Simulation summary

## charge-compensated Zn-doped tetragonal ZrO<sub>2</sub> (P42/nmc) with Zn on 9.38% of cation sites and vacancies on 4.69% of O sites, fully relaxed Zr<sub>29</sub>Zn<sub>3</sub>O<sub>61</sub> supercell, one special quasi-random structure
r²SCAN+rVV10 results
remark: the tetragonal cell is distorted, and is tetragonal only on average
average transverse effective charge Z*<sub>T</sub> of Zn: 2.32 e
average transverse effective charge Z*<sub>T</sub> of Zr: 5.32 e
average transverse effective charge Z*<sub>T</sub> of O: -2.64 e

## oxygen vacancy in amorphous In–Ga–Zn–O (In:Ga:Zn = 2:1:2), 161-atom model no. 5, E<sub>F</sub> = E<sub>CBM</sub>, chemical potential from ½O<sub>2</sub>
DD-PBE0 results
remark: a learned potential made the glass; not checked against measurements; corrected for the glass's own relaxation
combined formation (lowest) and long-range migration energy, E<sub>f</sub> + E<sub>b</sub>, in the +2 charge state: 3.96 eV

## zinc-blende InP (F-43m, no. 216), point defect Au<sub>In</sub>, net charge -2 per defect, number density 1 x 10^20/cm^3, scattering by free charge carriers excluded
PBEsol (partly with r²SCAN force constants) + T-matrix and Boltzmann transport results
remark: the same calculation in r2SCAN missed its lab check on dopants that give free carriers
average defect scattering rate of 0.5 THz phonons from mass contrast alone: 0.034 ns⁻¹
average defect scattering rate of 1 THz phonons from mass contrast alone: 1.2 ns⁻¹
average defect scattering rate of 1.5 THz phonons from mass contrast alone: 33 ns⁻¹
average defect scattering rate of 2 THz phonons from mass contrast alone: 15 ns⁻¹
average defect scattering rate of 3 THz phonons from mass contrast alone: 2.1 ns⁻¹

## gaseous ScCl3, name: scandium trichloride
ωB97M-V//ωB97X-D3(BJ) results
weight of Cl-centered 3p orbitals in the vertical-ionization hole orbital: 100 %
hole-orbital RMS radius (vertical ionisation): 2.5 Å

## unsupported 3-cation-layer (111) slab cleaved from ferroelectric o-Hf<sub>0.5</sub>Zr<sub>0.5</sub>O<sub>2</sub> (Pca21), [001] polar axis, Hf and Zr on alternating atomic planes, H<sub>2</sub>O adsorbed on both surfaces at 4 per 45 Å² each
HSE06 on r²SCAN+rVV10 geometries results
remark: not checked against measurements; includes the effect of the field from its faces' net charge
slab energy in excess of the bulk crystal and free H<sub>2</sub>O at 0 K, divided by the total area of both surfaces: -0.161 J m-2
energy measured from the monoclinic (P21/c) bulk and a reservoir of free H<sub>2</sub>O at 0 K: -9.3 meV per cation

## gas-phase reaction Re(CO)5 → Re(CO)4 + CO
a collision-limit estimate on r²SCAN-D4//PBE0-D3(BJ) results
remark: not checked against measurements
upper-limit estimate of log10(k<sub>∞</sub> / s⁻¹) at T = 200 °C: -6.0
upper-limit estimate of log10(k<sub>∞</sub> / s⁻¹) at T = 300 °C: -1.7
upper-limit estimate of log10(k<sub>∞</sub> / s⁻¹) at T = 400 °C: 1.2

## non-crystalline HfO<sub>2</sub> with 6.7 surface OH groups per square nanometer, reaction [C4H10N]* + HfCp(NMe2)3 → NMe2* + [C4H10N]Hf(C5H5)(NMe2)2 (HfCp(NMe2)3 = (cyclopentadienyl)tris(dimethylamido)hafnium) at a full inhibitor layer of butylamine (bound by BuNH2 + OH* → C4H10N* + H2O; 4.2 per nm²), less one molecule per cell,, lateral cell area 1.19 nm², under 10 Pa of gas
transition-state theory on optB88-vdW//r²SCAN+rVV10 results
remark: not checked against measurements; from a constrained structure, not a true saddle; one patch of a glass that a learned potential made; the constraint may raise the top; with estimated vibrations
k<sub>B</sub> T² d ln k/dT for the reaction from the adsorbed state at 250 °C: 1.31 eV
common logarithm of the forward reaction rate coefficient (per second, from the adsorbed state) at 250 °C: -4.5
log10 of the reactive uptake coefficient at 250 °C: -14.3

## gas-phase ion-pair formation e⁻ + TiCl(NMe2)2 → TiCl(NMe2)⁺ + NMe2⁻ + e⁻
B2GP-PLYP-D3(BJ)//ωB97X-D3(BJ) results
remark: not checked against measurements
E<sub>th</sub> (thermochemical, 0 K): 9.77 eV

## D024 HfPd<sub>3</sub>, structure optimized with r2SCAN
HSE06 results
G/A (ballistic) across (0001): 0.259 ×10¹⁵ S/m²
G/A (ballistic) across (10-10): 0.185 ×10¹⁵ S/m²
G/A (ballistic) across (11-20): 0.182 ×10¹⁵ S/m²
G/A (ballistic) across (10-11): 0.194 ×10¹⁵ S/m²

## W(001)/o-Hf<sub>0.5</sub>Zr<sub>0.5</sub>O<sub>2</sub>/W(001) heterostructure with excess O at an areal density of 6.0 nm⁻², O atom (bonded to 2 W at 2.07 to 2.54 Å and 2 Zr at 2.09 to 2.18 Å; 1.7 Å into the orthorhombic Hf0.5Zr0.5O2 from the electrode's outer plane that the polarization points towards) in a stack
PBEsol ΔSCF on r²SCAN geometries results
remark: atoms' shifts narrowly missed their lab check; one small model of the interface; the stack has a lower, rebuilt form; the shift's zero is unsure by a few tenths of an eV
O 1s core-level shift (CLS) from the BE averaged over sites in orthorhombic Hf<sub>0.5</sub>Zr<sub>0.5</sub>O<sub>2</sub> between 3 and 5.5 Å from the metal: 0.02 eV
initial-state part of the O 1s shift (relative to the mean line 3 to 5.5 Å from the metal in the orthorhombic Hf0.5Zr0.5O2): 0.57 eV
final-state (screening) part of the O 1s shift (relative to the mean line 3 to 5.5 Å from the metal in the orthorhombic Hf0.5Zr0.5O2): -0.55 eV

## amorphous mixed oxide of indium, gallium and zinc in the atomic proportions 5:1:3, O atom (bonded to 3 In; 2.77 Å from the defect) at an O vacancy holding one H (charge +1; as H on metal; the missing O was bonded to 3 In and 1 Zn; nearest metals In at 2.0 Å, In at 2.2 Å, Zn at 2.2 Å, In at 2.7 Å and In at 3.5 Å)
LAK on r²SCAN geometries results
remark: such values missed their lab check; a learned potential made the glass
¹⁷O C_Q: 4.68 MHz

## amorphous mixed oxide of indium, gallium and zinc in the atomic proportions 4:1:1, Ga atom (bonded to 5 O at 1.86 to 2.13 Å) (the lower in coupling of 2 such), quenched structure 4, no defects
r²SCAN with semicore states results
remark: such values missed their lab check; a learned potential made the glass
⁷¹Ga quadrupole coupling constant (C_Q): 6.5 MHz